Calculated properties

zinc blende cadmium telluride
functional: DD-r²SCANH with spin-orbit coupling
calculated E_g: 1.53 eV
experimental value: band gap 1.44 eV (β, 300 K)

ScRu3Al2 [Cmmm]
functional: DFT-r2SCAN
remark: the magnetic order is undecided
magnetic moment: 0.08 μ_B/atom

tetragonal HfZrC₂ [P4/mmm]
functional: Eliashberg theory (on r²SCAN's linear response, with PBEsol's spin-orbit correction)
Sommerfeld constant from r2SCAN with any spin-orbit coupling correction included: 1.14 mJ/(mol K²)
anisotropic Eliashberg Tc with the r2SCAN functional (incl. SOC correction, if any): 0.0 K
electron-phonon interaction constant λ: 0.18
superconducting T_c within the isotropic approximation to Eliashberg theory: 0.0 K
r2SCAN λ⟨ω²⟩ with spin-orbit correction where applied: 457 meV²
r2SCAN logarithmically averaged phonon energy ħω_log, with the spin-orbit coupling correction if any: 40.4 meV

Ba3In2P4 [C2/c]
functional: r²SCAN+rVV10
formation energy from the elements: -1.03 eV/atom

YbF2 [Fm-3m]
functional: DFT-r2SCAN
formation energy from the elements: -4.03 eV/atom
experimental value: formation enthalpy -1184 kJ/mol (298 K)

monoclinic Cu₂ZnSiSe₃S [Cm]
functional: HSE06, on the structure from r²SCANh, of the electrons alone, at long wavelengths
refractive index n (HSE06): 2.605
birefringence at the HSE06 level: 0.081

ScCu2 [Imma]
functional: DFT-r2SCAN
density: 6.22 g cm⁻³
formation energy ΔE_cp relative to the most competing phases: 20 meV per atom
cohesive energy E_c: 4.16 eV/atom
density of states at the Fermi level: 0.69 per eV per atom

CoAsS [Pca21]
functional: DFT-r2SCAN
optical dielectric constant calculated with r2SCAN: 18.46

MgBe2Se3 [Cmc21]
functional: at 0 K, r²SCAN
largest linear electro-optic coefficient at constant strain: 0.96 pm/V
highest ratio of constant-strain n³r to relative permittivity along the field: 1.40 pm/V
maximum clamped electro-optic figure of merit n³r: 11.37 pm/V

ScInS3 [I41/amd], temperature: 600, bands: hse06, carriers: electrons, doping: 19
functional: AMSET without the carriers' screening of phonons (r²SCAN's bands fitted to HSE06's, with spin-orbit coupling)
thermoelectric power from AMSET for 10¹⁹ electrons/cm³ at 600 K: -337 uV/K
peak n-type thermoelectric power factor S²σ at 600 K from AMSET: 3.5 μW/(cm K²)
AMSET-calculated best-axis power factor (PF) at 600 K, maximized over electron concentration: 5.2 μW/(cm K²)
n-type power factor anisotropy at 600 K (AMSET, best-axis peak over worst-axis value at the same doping): 25.2
peak n-type ZT at 600 K with an assumed lattice thermal conductivity: 0.18

Rh2InAs [P21]
functional: r²SCAN+rVV10
atomic volume: 16.1 Å³/atom

monoclinic ZrVO₄ [C2/m]
functional: r²SCAN+U
remark: the magnetic order is undecided
magnetic moment: 0.00 μ_B/atom